GGA-PBEsol run on Ca2IrPtO6 (space group P-3m1, #164) finished: theoretical density = 7.256 g/cm^3, avg. NN distance r_NN = 2.125 Å, lattice parameter a = 5.138 Å, cell parameter along the c axis = 5.639 Å, average Ca-site bond length (6 nearest neighbors) = 2.570 Å
HSE12s run on WPt7 (space group Fm-3m, #225) (remark: without LO-TO splitting) finished: highest Γ-point phonon frequency = 201 cm^-1